DFT results

- GeNCl(010) surface in Pca2₁: r2SCAN+rVV10 ionisation potential (IP) with the slab's exchange-correlation functional 7.75 eV, electron affinity χ at the slab's level of theory 3.95 eV